Simulation summary

Compound & System & Method & Remark & Core-level Ti 2p3/2 binding energy (from the Fermi level, calibrated to one measured line) [eV] \\
\hline
pristine TiN(100) & surface Ti atom (bonded to 5 N, and to N of the adsorbate; 0.1 Å below the adsorbate-free surface's top heavy atom) beside intact adsorbed NEt3, coverage 0.86 per nm² & r2SCAN ΔSCF on r2SCAN+rVV10 geometries & its lab check passed, but had no case like this; its calibration, in a metal, may not carry over & 454.91 \\
bare C54-TiSi2(001) & surface Ti atom (bonded to 8 Si, and to C of the adsorbate; level with the adsorbate-free surface's top heavy atom) beside intact adsorbed pyridine, coverage 0.64 per nm² & PBEsol ΔSCF on r2SCAN+rVV10 geometries & its lab check passed, but had no case like this; the thin slab distorts; the surface is metastable, as it has a lower form; its calibration, in a metal, may not carry over & 453.83 \\